Si(111), with one CH3 on each top Si atom, recoil ejection of Si(CH3) from the surface, kick along the outward normal to the group Si(CH3) as a whole, which has 3 Si-Si bonds to the surface and whose Si lies 2.30 Å below the highest atom, 1.15 nm² cell at 0 K, one trajectory after a recoil of 8.971 eV / r2SCAN molecular dynamics / greatest force pulling the Si(CH3) back 4.89 eV/Å / rise of the Si(CH3) at the greatest force 1.17 Å / angle of its flight from the normal (as the Si(CH3) comes clear) 1 degrees / kinetic energy of its lateral motion (as the Si(CH3) comes clear) 0.00 eV / kinetic energy of its rotation and vibration (as the Si(CH3) comes clear) 0.17 eV / kinetic energy of the slab (as the Si(CH3) comes clear) 1.14 eV